DFT results

1. cubic V$_{6}$PdPt intermetallic in Pm$\bar{3}$, #200: SevenNet-l3i5 (machine-learned potential) lowest q = 0 optical phonon frequency ν$_{opt}$ (minus sign if imaginary) 96.01 1/cm
2. tetragonal Pt$_{3}$Ni intermetallic in P4/mmm, #123, under uniaxial strain of +1.6% in the [001] direction, other dimensions fixed: PBEsol+SOC net magnetic moment μ 0.3 Bohr magnetons per atom